r2SCAN + transition-state theory with a kT/h prefactor gives oxygen vacancy (V_O) close to the interface between amorphous Al2O3 and amorphous In3GaZn2O8 (6.7 Å into the amorphous In3GaZn2O8 from interface 2, total charge +2, reaction: H in the O vacancy + H on a nearby anion → the vacancy + H2) (remark: one path at one site in one model; the end differs between HSE06 and r2SCAN; not checked against measurements) a log10 of the ZPE-corrected reverse rate constant in s⁻¹ at 125 °C of 5.5 and a log10 of the ZPE-corrected reverse rate constant in s⁻¹ at 400 °C of 8.7.

RPBE//rev-vdW-DF2 gives CH2C(C)C(C)CH2O(ads) → CH2C(C)C(C)CHO(ads) + H(ads) on the Ru(0001) surface an intrinsic activation energy of the surface step, from the adsorbed reactant of 1.03 eV.

r2SCAN meta-GGA predicts that a freestanding 1.76 nm thick membrane with (111) surface orientation, made of Rh (space group Fm-3m) (8 atomic planes, ordered array of 8 H adatoms per nm² on the upper surface) (remark: magnetic here, unlike the bulk, perhaps spuriously; functionals differ widely on its moments) has a maximum atomic magnetic moment of 0.35 Bohr magnetons, a lowest site magnetic moment (largest moment taken as positive) of -0.23 Bohr magnetons and a net total of the atom-resolved magnetic moments (17-atom cell) of 0.33 Bohr magnetons.

LAK on r2SCAN geometries gives an O atom (bonded to 1 Ga and 3 Zn; 3.87 Å from the defect) at an O vacancy holding two H (charge +2; as one H on metal and a hydroxyl; the missing O was bonded to 2 Ga and 1 Zn; nearest metals Ga at 1.8 Å, Zn at 1.9 Å, Ga at 2.0 Å, Ga at 3.2 Å and Ga at 3.4 Å) in amorphous multicomponent oxide with In, Ga and Zn cations in a mole ratio of 1:1:4 (remark: such values missed their lab check; a learned potential made the glass) a ¹⁷O quadrupolar coupling constant C_Q of 1.67 MHz.

LAK on r2SCAN geometries predicts that an H atom (neighbours In at 1.82 Å (which has 5 O), In at 2.03 Å (5 O), Ga at 2.15 Å (4 O); nearest O at 2.24 and 2.32 Å) at interstitial H (charge -1; as H on metal; nearest metals In at 1.8 Å, In at 2.0 Å, Ga at 2.1 Å, In at 2.6 Å and In at 3.5 Å) in amorphous multicomponent oxide with In, Ga and Zn cations in a mole ratio of 4:2:3 (remark: such values missed their lab check, which had only other elements; a learned potential made the glass; usually not the lowest form at this charge) has a ²H NMR quadrupolar coupling parameter C_Q of 0.044 MHz and an EFG tensor asymmetry of 0.64.

r2SCAN-D4//ωB97X-D3(BJ) predicts that electron-impact dissociative attachment of AlCl(OH)2 gas forming Al(OH)2 and Cl⁻ (remark: not checked against measurements) has a thermochemical threshold at 0 K of 1.43 eV.

r2SCAN meta-GGA predicts that a freestanding 1.78 nm thick membrane with (110) surface orientation, made of Mo (space group Im-3m) (8-layer slab) has a relaxed interlayer distance between layers 1 and 2 from the top of 2.129 Å, a relaxed interlayer distance between layers 2 and 3 from the top of 2.244 Å and a relaxed interlayer distance between layers 3 and 4 from the top of 2.233 Å.

r2SCAN+rVV10 gives MoCl5 adsorbed on OH-terminated amorphous TiO2 (4.1 OH nm⁻²) (cell footprint 1.46 nm²) (remark: includes a surface proton's move; one patch of a glass that a learned potential made) a d_min(Mo_molecule–O_surface) of 1.76 Å, a d_min(Cl_molecule–Ti_surface) of 2.46 Å, a d_min(Cl_molecule–H_surface) of 2.37 Å, an adsorption-induced elongation of the molecule's longest-stretched Mo-Cl bond of 19 % and a total Bader charge of the adsorbed molecule of -0.45 e.